First-principles data

Fe2Ni2PdPt2 (C2/m), (001) face, film thickness 11.7 Å by GGA-PBEsol -> workfunction 4.45 eV
ordered ZnSe0.25Te0.75 (Cm) by PET-OMat-S (machine-learned potential) -> volume per atom 28.1 Å3/atom
Al3Ti2 (I4/mmm) by r²SCAN -> near-Fermi-level density of states (DOS, window half-width ≈ 0.2 eV) 0.783 states/eV per atom
Au5GaSc6 (C2/m), neutral V_Au center (8-fold site), pure-element reservoirs, 36-atom supercell by r²SCAN -> E_f 1.86 eV
Pd2Zn5, film, in (100) orientation,, ~13 Å thick by r²SCAN -> workfunction 4.38 eV
Al2Pd8Sb (C2/m), (110) face, film thickness 11.6 Å by r2SCAN+SOC (remark: doubtful: it includes the strain energy of another functional's geometry) -> surface energy 1.53 J m-2
Ag3Au2 (Immm), (001) face, film thickness 21.5 Å by r²SCAN -> theoretical energy gap 0.00 eV
Ga4AsSb3 (Cm), neutral Ga vacancy (site 4 of 6), 32-atom cell, from the pure elements by r²SCAN -> E_f 2.53 eV
AgAlZr (P63/mmc) by r²SCAN -> volume per atom 18.6 Å3/atom
Co14IrNi (P4/mmm), Ga_Co center (site 5 of 5), sublattice concentration 1/28 by r²SCAN -> a-axis lattice constant 5.024 angstrom, lattice parameter c 7.101 angstrom, average bond length at the dopant site (12 nearest neighbors) 2.552 angstrom, relative change in volume per atom 0.749 %
Au2CaMg4 (P42/mnm), Sr_Ca center, sublattice concentration 1/4 by GGA-PBEsol -> near-Fermi-level density of states (DOS, window half-width ≈ 0.4 eV) 0.413 states/eV per atom
Fe4Ga4Y3 (I-42m), neutral Ga_Fe center, pure-element reservoirs, 33-atom supercell by GGA-PBEsol -> E_f -0.21 eV
TiVMo2N4 (P3m1) by HSE12s -> near-Fermi-level density of states (DOS, window half-width ≈ 0.4 eV) 0.405 states/eV per atom
RbZn4P3 (R-3m), Sb substituting for P (4-fold site), 1 in 12 by vdW-DF-cx (remark: doubtful: it includes the strain energy of another functional's geometry) -> energy of substitution 1.07 eV
AlIn2Sb3 (Cmc21), Ge_Al center, sublattice concentration 1/4 by r²SCAN (remark: doubtful: it includes the strain energy of another functional's geometry) -> energy of substitution 0.33 eV
CaNi8Y3 (Cm), Zn_Ni center (site 3 of 4), sublattice concentration 1/24 by r²SCAN -> a-axis lattice constant 8.703 angstrom, lattice constant b 5.061 angstrom, lattice parameter c 8.773 angstrom, average bond length at the dopant site (6 nearest neighbors) 2.530 angstrom, relative change in volume per atom 0.879 %
BiMg3Y4 (R-3m), (11-20) face, film thickness 10.6 Å by BEEF-vdW (remark: doubtful: it includes the strain energy of another functional's geometry) -> surface energy 0.91 J m-2
AgPd9Pt2 (P4/mmm) by r2SCAN+rVV10 -> near-Fermi-level density of states (DOS, window half-width ≈ 0.4 eV) 1.446 states/eV per atom
AgBaBi (P-6m2), (11-20) face, film thickness 12.2 Å by N12-SX -> workfunction 3.11 eV
Zr2RhAu6 (C2/m), (010) surface, 5.8 Å film by r²SCAN -> mean nearest-neighbor separation 2.709 angstrom, geometric slab thickness excluding atomic radii 4.166 angstrom, shortest interatomic distance 2.545 angstrom
C3Ge7Si2 (Cm), neutral V_C center (site 3 of 3), pure-element reservoirs, 36-atom supercell by r2SCAN+SOC (remark: doubtful: it includes the strain energy of another functional's geometry) -> E_f -0.35 eV
CoPSc (P31m), neutral Co_Sc center, pure-element reservoirs, 27-atom supercell by r²SCAN -> E_f 2.89 eV
Hg2STe2Zn (P3m1) by r²SCAN -> volume per atom 29.9 Å3/atom
Ta4ZnC2P (P-6m2) by HSE -> near-Fermi-level density of states (DOS, window half-width ≈ 0.4 eV) 0.245 states/eV per atom
TaNbWMo (P4mm), (110) surface, 9.0 Å film by HSE -> near-Fermi-level density of states (DOS, window half-width ≈ 0.2 eV) 0.700 states/eV per atom
Ba3Ga2Si4 (C2/m), (110) face, film thickness 7.9 Å by SOGGA -> workfunction 3.14 eV
HfSe5 (Cmcm) by r2SCAN+D3(BJ) -> formation enthalpy -0.76 eV per atom
GaInSe3 (P21/m), free-standing 2D crystal, 4-layer by r2SCAN+D3(BJ) -> EA 4.65 eV
Si8Ta5Ti3 (Cm) by HSE -> near-Fermi-level density of states (DOS, window half-width ≈ 0.4 eV) 0.396 states/eV per atom, energy of mixing ΔE_mix (reference states: TiSi and TaSi, both in space group Pnma) -19.49 meV per atom
Fe3Hf2Sn (P63/mmc) by r²SCAN -> net magnetic moment μ 0.75 μB per atom
ordered Hf0.8Zr0.2Co (P4/mmm), (110) face, film thickness 8.8 Å by HISS -> near-Fermi-level density of states (DOS, window half-width ≈ 0.2 eV) 0.405 states/eV per atom, spin polarisation near the Fermi level 22.68 %, highest spin magnetic moment among all atomic sites 1.766 μ_B
Al9MgSc2 (P4/mmm), neutral Al_Mg center, supercell of 48 atoms by r²SCAN -> mean radial shift ⟨Δr⟩ of the defect's first neighbours (negative if inward) -0.035 angstrom, largest host-atom relaxation distance 0.039 angstrom